DFT results

| Crystal | Space group | Case | Method | Remark | Result | measured |
|---|---|---|---|---|---|---|
| Yb-substituted wurtzite AlN (33.3% cation-site substitution) | - | cell and ions relaxed to zero stress, one Al<sub>32</sub>Yb<sub>16</sub>N<sub>48</sub> SQS cell, single ferroelectric domain | DFT-r2SCAN | not checked against measurements | stress-form piezoelectric constant (e33) 2.12 C/m2; stress-form piezoelectric constant (e31) -0.73 C/m2; stress-form piezoelectric constant (e15) -0.32 C/m2; e<sub>31</sub>,f -1.89 C/m2 | - |
| (0001)-oriented β-Si<sub>3</sub>N<sub>4</sub> with surface concentrations of 6.0 × 10¹⁴ NH<sub>2</sub>/cm² and 6.0 × 10¹⁴ NH/cm² | - | Hf atom (in C12H30HfN3; bonded to 3 N, and to 2 N of the surface) of the adsorbed product of the step N-H* + Hf(NEt2)4 → N-Hf(NEt2)3* + HNEt2, θ = 0.67 nm⁻² | PBEsol ΔSCF on r2SCAN+rVV10 geometries | not checked against measurements; the product may have lower forms; less sure for a transition metal in a compound | core-level Hf 4f7/2 binding-energy shift (relative to Hf bonded to 4 N in gaseous Hf(NEt2)4) -0.76 eV | - |
| amorphous In-Ga-O with In:Ga = 1:2 | - | O atom (bonded to 1 In and 2 Ga; 3.34 Å from the defect) at an O vacancy (charge 0; the missing O was bonded to 2 In and 2 Ga; nearest metals Ga at 1.8 Å, In at 1.8 Å, Ga at 2.2 Å, In at 2.8 Å and Ga at 3.5 Å) | DFT-r2SCAN | such values missed their lab check; a learned potential made the glass; includes a lasting rearrangement of the glass | NQCC C_Q for ¹⁷O 4.79 MHz; EFG tensor asymmetry 0.31 | - |
| gas-phase dissociative ionization e⁻ + Nb(NtBu)(OH)2 → Nb(NtBu)(OH) + OH⁺ + 2 e⁻ | - | - | B2GP-PLYP-D3(BJ)//ωB97X-D3(BJ) | not checked against measurements; a ground state's spin is unsure | thermodynamic threshold energy at 0 K 18.34 eV | - |
| zinc oxide | - | Li<sub>Zn</sub> defect, q = -1 | DFT-HSE06 | - | on-site force constant of Li along the softest direction 4.2 eV/Å²; Li self-force constant in the principal direction of intermediate stiffness 4.5 eV/Å²; largest eigenvalue of the on-site force-constant matrix of Li 4.5 eV/Å² | - |
| gas-phase dissociation MgEt(NH2) → MgEt + NH2 | - | - | r2SCAN-D4//ωB97X-D3(BJ) | not checked against measurements | BDE at 0 K 3.32 eV | - |
| zinc-blende Al<sub>0.67</sub>Sc<sub>0.33</sub>N doped with 12.5% Mg on the cation sublattice and compensated by 4.17% vacancies on the N sublattice | - | cell and ions relaxed to zero stress, single Al<sub>26</sub>Sc<sub>16</sub>Mg<sub>6</sub>N<sub>46</sub> SQS cell | r2SCAN+rVV10 | - | mean Bader charge on Al atoms 2.47 e; mean Bader charge on Sc atoms 1.86 e; mean Bader charge on Mg atoms 1.66 e; mean Bader charge on N atoms -2.26 e | - |
| 3C-silicon carbide | F-43m, no. 216 | Ta<sub>Si</sub> defect, charge state +1, free-carrier scattering neglected, defect concentration 1 × 10²⁰ cm⁻³ | PBEsol (partly with r2SCAN force constants) + T-matrix and Boltzmann transport | the same calculation in r2SCAN missed its lab check on dopants that give free carriers; the defect's scattering is probably a little low; from a small supercell, whose images affect the defect strongly | phononic thermal conductivity k<sub>ph</sub> at 200 K 186 W/m-K; phononic thermal conductivity k<sub>ph</sub> at 400 K 129 W/m-K; phononic thermal conductivity k<sub>ph</sub> at 600 K 97.8 W/m-K | - |
| ScAl7N8 | Cm | Fe on Al's site, an ordered alloy, on the 2a site with 4 N neighbours at a mean 1.91 Å | r2SCAN with HSE06 band edges | such peaks were too low in GaN; this method missed its lab check on levels | PL peak position for radiative hole capture by the -1 charge state 2.91 eV | - |
| Si(111), with one H on each top Si atom | - | etch step (*Si)GeH2Cl + HCl(g) → *SiH + GeH2Cl2(g) (HCl breaking the last Ge-Si back bond), 1.15 nm² cell | HSE06-D3(BJ)//r2SCAN+rVV10 | r2SCAN+rVV10 missed its lab check on barriers | activation energy from the adsorbed state 1.93 eV; transition-state energy relative to the separated reactants 1.64 eV; reverse activation energy relative to the adsorbed products 1.93 eV | - |
| alpha-aluminum oxide | R-3c, no. 167 | N<sub>O</sub>-H<sub>i</sub>, charge +1, spin 1/2, about C1 symmetry, nucleus: Al with 5 O at 1.83 to 1.94 Å, 1 N at 1.93 Å and 1 H at 2.06 Å, 1.93 Å from the atom with the most spin | DD-PBE0 on HSE06 geometries | the isotropic part lacks core polarization | ²⁷Al Fermi contact coupling A<sub>iso</sub> -17.9 MHz; b(²⁷Al) = (A<sub>∥</sub> − A<sub>iso</sub>)/2 1.94 MHz | - |
| aqueous-phase scission of the Si-O linkage by H<sub>2</sub>F<sub>3</sub>⁻ in the Si(CH<sub>3</sub>)<sub>3</sub>-OSiH<sub>3</sub> cluster representing an organosilicate low-κ dielectric | - | 3 extra explicit H2O, [etchant] = 1 M, direct route, no adduct | ωB97M-V/SMD//B3LYP-D4 | this method missed its lab check | largest free energy barrier at 25 °C measured from the reactants or any preceding minimum 76.0 kJ/mol; lg(k/s⁻¹) per bond from Eyring theory at 25 °C and c(etchant) = 1 mol/L -0.5; Eyring log(k<sub>2</sub>/M⁻¹ s⁻¹) per bond at 25 °C and infinite dilution -0.5 | - |
| hydroxylated bixbyite In2O3(111), with 3.4 bridging OH per nm² | - | band of the O-H stretch of weakly hydrogen-bonded OH bonded to three In (the lower in wavenumber of 2 such; one mode per cell) at the reacting site after the step O-H* + HfCl4 → O-HfCl3* + HCl, 1.8 nm² cell | DFT-PBEsol | such values missed their lab check in r2SCAN+rVV10; the product may have lower forms | ν̃_harm 3307 cm-1 | - |
| amorphous SiO2 with 4.1 OH per nm² | - | reaction O-H* + HfCl4 → O-HfCl3* + HCl at a full inhibitor layer of tris(dimethylamino)(methyl)silane (bound by SiMe(NMe2)3 + H* → SiC5H15N2* + C2H7N; 1.4 per nm²), less one molecule per cell,, 1.45 nm² cell | ωB97M-V//r2SCAN+rVV10 | not checked against measurements; one patch of a glass that a learned potential made; the slab has a lower form | transition-state energy relative to the separated reactants -0.85 eV; activation barrier from the adsorbed state 0.74 eV; transition-state destabilization by the inhibitor (positive if raised), inhibited minus uninhibited surface at their respective best sites -0.13 eV; energy of the adsorbed products relative to the separated reactants -1.28 eV; overall reaction energy, separated reactants to separated products -0.78 eV | - |
| the reaction MoO(NH)Cl3* + H* → MoO(NH)Cl2* + HCl* on Mo/N-terminated β-Mo2N(001) | - | - | r2SCAN+rVV10//rev-vdW-DF2 | the same calculation in rev-vdW-DF2 missed its lab check; a much lower path may exist; only an estimate, as no saddle converged | barrier height from the separately adsorbed reactants 1.88 eV | - |
| HN(CH3)2 adsorbed on Mo(321) | - | - | optB88-vdW//rev-vdW-DF2 | the same calculation in rev-vdW-DF2 missed its lab check | ΔE<sub>ads</sub> (negative for stable adsorption) -1.47 eV; reaction energy to form it from the gases CH<sub>4</sub>, NH<sub>3</sub> and H<sub>2</sub> 0.41 eV | - |
| the Σ31 (651)[-111] symmetric tilt grain boundary in bcc Ta | - | - | RPBE | not checked against measurements; may depend on the cell's size | work of separation 3.75 J m-2 | - |
| gas-phase addition of Si<sub>2</sub>H<sub>6</sub> to MoO<sub>2</sub>Cl<sub>2</sub> to form MoO(SiH<sub>3</sub>O)(SiH<sub>3</sub>)Cl<sub>2</sub> | - | - | r2SCAN-D4//ωB97X-D3(BJ) | not checked against measurements | singlet TS enthalpy relative to isolated reactants (T = 298 K) 126.0 kJ/mol | - |
| rhombohedral indium gallium zinc oxide | R3m, no. 160 | O vacancy, RTA at 300 K, ordered model, O site with 3 Ga and 1 Zn neighbors, q = +2, defect density 1e20 cm⁻³, without phonon-carrier scattering | r2SCAN + T-matrix and Boltzmann transport | this method missed its lab check on dopants that give free carriers; the defect's scattering is probably a little low; the change in the bonds probably reaches beyond the atoms calculated; the real, disordered material conducts heat much less well; a lower structure may have been missed; this charge state may not be the stable one | phonon frequency at 50% cumulative lattice thermal conductivity 1.4 THz; MFP at the 50% point of the phonon thermal conductivity accumulation function 230 nm | - |
| splitting of CH<sub>3</sub>C(CH<sub>3</sub>)NCHCH* into CH<sub>3</sub>CCH<sub>3</sub>* and CHCHN* on the NiSi<sub>2</sub>(111) surface with silicon as the outermost layer | - | - | harmonic transition-state theory on optB88-vdW//rev-vdW-DF2 | the same calculation in rev-vdW-DF2 missed its lab check on barriers | decadic logarithm of the forward rate coefficient in s⁻¹ at 200 °C 8.2; decadic logarithm of the forward rate coefficient in s⁻¹ at 300 °C 9.2; decadic logarithm of the forward rate coefficient in s⁻¹ at 400 °C 10.0; log10 of the site-normalized backward rate constant in s⁻¹ at unit coverages, 300 °C 10.7 | - |
| oxygen vacancy near the SiO<sub>2</sub>/GaN(1-100) interface | - | 3.5 Å from interface 2 in a-SiO<sub>2</sub>, coordinated by 2 Si | HISS | one site in one model; the same calculation in HSE06 missed its lab check | U_eff (q = +1) -0.87 eV | - |
| cubic LiPtGa<sub>2</sub> | Fm-3m, no. 225 | - | RPBE | - | unit-cell edge length a 6.231 Å | a = 6.055 Å (filled CaF2 type) |
| gaseous HN3 | - | name: hydrazoic acid | PBE0-D3(BJ)//ωB97X-D3(BJ) | this method's mean absolute error is over its lab check's limit; the ion is at best metastable | electron affinity E(optimized neutral) − E(optimized anion) -0.08 eV | - |
| gas-phase dissociative ionization e⁻ + BMeF2 → BF2 + CH3⁺ + 2 e⁻ | - | - | ωB97M-V//ωB97X-D3(BJ) | not checked against measurements | thermodynamic threshold energy at 0 K 14.50 eV | - |
| OSG (SiCOH) with a Si-CH<sub>2</sub>-Si to Si-O-Si ratio of 1:3 (Si<sub>32</sub>C<sub>16</sub>O<sub>48</sub>H<sub>32</sub> cell) | - | reaction Si-O + NH3 → Si-NH2 + H-O of one molecule with one Si-O bond, scission of a representative 1.62 Å bond, with 4 O around the attacked silicon and 2 Si subtending 136° at the leaving oxygen | transition-state theory on r2SCAN+rVV10 | not checked against measurements; the glass is a bond-switching model; no tunnelling or back reaction | log₁₀ A (pre-exponential factor A in s⁻¹, with zero-point correction, 900 °C) 13.0 | - |
| H loss from SiHN(C(CH<sub>3</sub>)(NCH(CH<sub>3</sub>)<sub>2</sub>))(CH(CH<sub>3</sub>)<sub>2</sub>)* on Co(0001) to give SiN(C(CH<sub>3</sub>)(NCH(CH<sub>3</sub>)<sub>2</sub>))(CH(CH<sub>3</sub>)<sub>2</sub>)* and H* | - | - | rev-vdW-DF2 | this method missed its lab check | activation barrier relative to the adsorbed reactant 0.50 eV | - |
| RhCp(CO)2 adsorbed on Rh(111) precovered with 12.7 H per nm² | - | 1.57 nm² cell | rev-vdW-DF2 | - | q<sub>ads</sub> (Bader) -0.02 e; work function shift upon adsorption -0.66 eV; maximum harmonic vibrational wavenumber of the adsorbate 3162 cm-1 | - |
| orthorhombic titanium monosilicide | Pnma, no. 62 | freestanding [010]-oriented nanowire, 0.56 nm in diameter,, 6 atoms/cell, cell formula Ti<sub>3</sub>Si<sub>3</sub> | PBEsol on rescaled r2SCAN geometries | not checked against measurements | E − E<sub>bulk</sub> per atom at 0 K 1.594 eV per atom; (E − E<sub>bulk</sub>)/A at 0 K (A the nominal surface area) 2.44 J m-2 | - |
| amorphous HfO2 with 6.7 OH per nm² | - | dichlorobis(cyclopentadienyl)hafnium adsorbed on a full inhibitor layer of (dimethylamino)trimethylsilane (bound by SiMe3(NMe2) + H* → SiC3H9* + C2H7N; 2.5 per nm²), 1.19 nm² cell | transition-state theory on ωB97M-V//r2SCAN+rVV10 | not checked against measurements; one patch of a glass that a learned potential made; with estimated vibrations | molecular desorption activation energy from the local Arrhenius slope at 250 °C 0.84 eV; decadic logarithm of the molecular desorption rate constant in s⁻¹ at 150 °C 7.7; decadic logarithm of the molecular desorption rate constant in s⁻¹ at 250 °C 9.6; decadic logarithm of the molecular desorption rate constant in s⁻¹ at 350 °C 10.9 | - |
| germanium | - | Na<sub>i</sub> defect, q = +1 | DFT-PBEsol | the host's gap nearly or wholly closes in this functional | stretching force constant between sodium and each of its 4 nearest germanium atoms 3.5 eV/Å²; radial spring constant between sodium and the 5th to 10th closest germanium atoms 1.5 eV/Å² | - |
| additional copper atom in the amorphous TeO<sub>2</sub> matrix | - | in charge state +1, E<sub>F</sub> = (E<sub>VBM</sub> + E<sub>CBM</sub>)/2, averaged over the most favourable site per cell | DFT-r2SCAN | not checked against measurements; a learned potential made the glass | solution energy with bulk copper as the reference state 0.41 eV; dissolution energy with respect to a free Cu atom -3.48 eV | - |
| amorphous indium gallium zinc oxide with an atomic ratio of In:Ga:Zn = 4:2:3 | - | Zn atom (neighbours O at 1.88, 1.90 and 1.98 Å; H at 1.75 Å; nearest metal Ga at 2.98 Å; 1.75 Å from the defect) at an O vacancy holding one H (charge 0; as H on metal; the missing O was bonded to 2 In and 1 Zn; nearest metals In at 1.8 Å, Zn at 2.0 Å, In at 2.2 Å, In at 3.5 Å and Ga at 3.5 Å) | DFT-r2SCAN | a learned potential made the glass; it may ionize in a larger cell; this form is never the stable one in HSE06 | s-projected atomic spin population (PAW sphere) 0.005 electrons; p component of the local spin magnetization in the PAW sphere 0.025 electrons; d component of the site-projected spin magnetisation (PAW sphere) 0.021 electrons | - |